Al at the Σ5 symmetric tilt grain boundary with [001] tilt axis and (210) GB plane in bcc W (one solute atom per 0.90 nm²) was studied in r2SCAN (remark: this method missed its lab check), where its segregation energy from a substitutional site in bulk W (negative if bound) (most stable site) equals -0.91 eV.